When the (10-11) surface of Ba3Y2WO9 (P-3m1) (ending in BaO over Y, from the bulk band edges) is calculated with hybrid DFT (HSE06), the electron affinity is 1.83 eV.

When the (01$\bar{1}$1) surface plane of trigonal potassium hexafluorotitanate (K$_2$TiF$_6$) (P$\bar{3}$m1, trigonal) (top layer 2 F, then F, from the bulk band edges) is calculated with DFT (r2SCAN), the electron affinity is 3.95 eV.

When the (10$\bar{1}$) surface plane of triclinic ordered CaZr$_{0.5}$Ti$_{0.5}$GeO$_5$ (P$\bar{1}$, triclinic) (top layer O, then Ti, from the bulk band edges) is calculated with hybrid DFT (HSE06), the electron affinity is 2.95 eV.

When the (110) surface plane of orthorhombic silver gallium sulfide (AgGaS$_2$) (Pna2$_1$, orthorhombic) (top layer AgS, then Ag, from the bulk band edges) is calculated with DFT (r2SCAN), the electron affinity is 4.75 eV.

We ran hybrid DFT (HSE06) on the (001) surface plane of tetragonal strontium manganese fluoride (SrMnF$_4$) (I4$_1$/a, tetragonal) (top layer 2 F, then SrMn, from the bulk band edges) and found that its electron affinity is 2.00 eV.

When the (001) surface plane of triclinic Y$_2$Co(SO$_4$)$_2$(TeO$_3$)$_2$ (P$\bar{1}$, triclinic) (top layer Y, then O, from the bulk band edges) is calculated with hybrid DFT (HSE06), the electron affinity is 2.81 eV.

When the (112) surface plane of tetragonal calcium tungstate (CaWO$_4$) (I4$_1$/a, tetragonal) (top layer O, then O, from the bulk band edges) is calculated with hybrid DFT (HSE06), the electron affinity is 2.97 eV.

We ran hybrid DFT (HSE06) on the (11-1) surface of LuBiO3 (C2/c) (ending in O over BiO2, from the bulk band edges) and found that its electron affinity is 3.15 eV.

We ran r2SCAN+U on the (0001) surface plane of rhombohedral cobalt molybdenum fluoride (CoMoF$_6$) (R$\bar{3}$, rhombohedral) (top layer Co, then 3 F, from the bulk band edges) and found that its electron affinity is 7.01 eV.

We ran r2SCAN+rVV10 on the (011) surface plane of orthorhombic silver dicyanamide (AgC$_2$N$_3$) (Pnma, orthorhombic) (top layer CN$_2$, then AgC, from the bulk band edges) and found that its electron affinity is 2.58 eV.

When the (010) surface plane of monoclinic ordered Ba$_{0.5}$Sr$_{0.5}$O$_2$ (C2/m, monoclinic) (top layer BaSrO$_4$, then BaSrO$_4$, from the bulk band edges) is calculated with DFT (r2SCAN), the electron affinity is 0.26 eV.

We ran hybrid DFT (HSE06) on the (001) surface plane of orthorhombic bismuth vanadate (top layer O, then O and BiV, from the bulk band edges) and found that its electron affinity is 4.51 eV.

When the (010) surface plane of wurtzite-derived Mg$_2$SbN$_3$ (Cmc2$_1$, orthorhombic) (top layer Mg$_2$SbN$_3$, then Mg$_2$SbN$_3$, from the bulk band edges) is calculated with hybrid DFT (HSE06), the electron affinity is 3.16 eV.

When the (172) surface plane of orthorhombic Sn$_2$IF$_3$ (Cmcm, orthorhombic) (top layer Sn$_{0.5}$I$_{0.5}$ (out of Sn$_2$IF$_3$), then Sn$_{1.5}$I$_{0.5}$F$_3$ (out of Sn$_2$IF$_3$) and Sn$_2$IF$_3$, from the bulk band edges) is calculated with hybrid DFT (HSE06), the electron affinity is 2.73 eV.

When the (10$\bar{1}$1) surface plane of rhombohedral rubidium scandium oxide (RbScO$_2$) (R$\bar{3}$m, rhombohedral) (top layer half a plane of Rb, then O, from the bulk band edges) is calculated with DFT (r2SCAN), the electron affinity is -1.44 eV.

We ran hybrid DFT (HSE06) on the (0001) surface plane of hexagonal barium tantalum oxide (Ba$_4$Ta$_2$O$_9$) (P6$_3$/m, hexagonal) (top layer half a plane of Ba, then 3 O, from the bulk band edges) and found that its electron affinity is -1.33 eV.

We ran DFT (r2SCAN) on the (10$\bar{1}$0) surface plane of hexagonal lanthanum manganese iron sulfide (La$_3$MnFeS$_7$) (P6$_3$, hexagonal) (top layer half a plane of Mn, then S, from the bulk band edges) and found that its electron affinity is 3.64 eV.

When the (10$\bar{1}$0) surface plane of trigonal ordered ZnTe$_{0.5}$Se$_{0.5}$ (P3m1, trigonal) (top layer ZnSe, then ZnTe, from the bulk band edges) is calculated with r2SCAN+rVV10, the electron affinity is 4.33 eV.

We ran hybrid DFT (HSE06) on the (101) surface plane of tetragonal Cu$_2$AlBS$_4$ (I$\bar{4}$, tetragonal) (top layer Cu, then S, from the bulk band edges) and found that its electron affinity is 3.01 eV.

When the (110) surface plane of cubic perovskite strontium stannate (top layer half a plane of O, then SrSnO, from the bulk band edges) is calculated with DFT (r2SCAN), the electron affinity is 4.34 eV.

When the (110) surface plane of monoclinic europium aluminum borate (EuAl$_3$(BO$_3$)$_4$) (C2, monoclinic) (top layer O, then O and Al, from the bulk band edges) is calculated with DFT (r2SCAN), the electron affinity is 6.99 eV.

We ran r2SCAN+rVV10 on the (011) surface of ZrSnF6 (P2/c) (ending in F (out of ZrF) over F, F, Zr (out of ZrF) and SnF, from the bulk band edges) and found that its electron affinity is 3.68 eV.

When the (011) surface plane of monoclinic nickel gold fluoride (NiAu$_2$F$_8$) (P2$_1$/c, monoclinic) (top layer F, then F, Au, F and F, from the bulk band edges) is calculated with r2SCAN+U, the electron affinity is 7.15 eV.

We ran r2SCAN+rVV10 on the (10$\bar{1}$) surface plane of monoclinic lead diselenide (PbSe$_2$) (C2/m, monoclinic) (top layer Se, then Se and Pb, from the bulk band edges) and found that its electron affinity is 4.69 eV.

When the (100) surface of BaVO3Cl (Pnma) (ending in Ba over O, from the bulk band edges) is calculated with DFT (r2SCAN), the electron affinity is 2.99 eV.

When the (11$\bar{2}$0) surface plane of wurtzite cadmium telluride (top layer CdTe, then CdTe, from the bulk band edges) is calculated with r2SCAN+rVV10, the electron affinity is 4.23 eV. Experiment gives CdTe (F-43m) an electron affinity of 4.5 eV (300 K).

We ran DFT (r2SCAN) on the (102) surface plane of tetragonal NdBi$_2$O$_4$Cl (P4/mmm, tetragonal) (top layer O, then O and Bi, from the bulk band edges) (remark: 4f levels left out) and found that its electron affinity is 4.29 eV.

When the (100) surface of Ba4In2Te2S5 (P4/mbm) (ending in Te over BaS2, from the bulk band edges) is calculated with hybrid DFT (HSE06), the electron affinity is 2.45 eV.

When the (001) surface plane of monoclinic Rb$_2$PuO$_2$Cl$_4$ (C2/m, monoclinic) (top layer Rb, then O, from the bulk band edges) is calculated with hybrid DFT (HSE06), the electron affinity is 4.45 eV.

We ran r2SCAN+rVV10 on the (011) surface plane of orthorhombic strontium zirconium telluride (Sr$_2$ZrTe$_4$) (Pbam, orthorhombic) (top layer Te, then Sr, from the bulk band edges) and found that its electron affinity is 3.93 eV.

When the (10$\bar{1}$1) surface plane of trigonal barium lanthanum iron oxide (Ba$_2$LaFe$_3$O$_9$) (P$\bar{3}$m1, trigonal) (top layer half a plane of FeO$_2$, then LaO, FeO$_2$ and BaO, from the bulk band edges) is calculated with hybrid DFT (HSE06), the electron affinity is 4.11 eV.

We ran DFT (r2SCAN) on the (0001) surface plane of rhombohedral nickel rhodium fluoride (NiRhF$_6$) (R$\bar{3}$, rhombohedral) (top layer Ni, then 3 F, from the bulk band edges) and found that its electron affinity is 8.31 eV.